Task: estimate the r2SCAN+rVV10 result for the (001) surface of Eu11Sb12Zn6 (space group C2/m).
Answer: surface energy 0.7 J/m2

Q: What does RPBE give for the (116) surface of Ca2GaP3Pt7 (space group I-4m2) (remark: on (116), next to Ca and P)?
A: The barrier to splitting adsorbed O2 in RPBE is 0.276 eV and the transition-state energy for splitting O2 in RPBE is -0.78 eV.

Task: estimate the DFT-HSE06 result for LiMg6CrO8 (space group P4/mmm).
Answer: calculated band gap 3.3 eV

Q: What does r2SCAN+rVV10 give for La2Rh3Si5 (space group Ibam)?
A: The volume is 17 Å³/atom.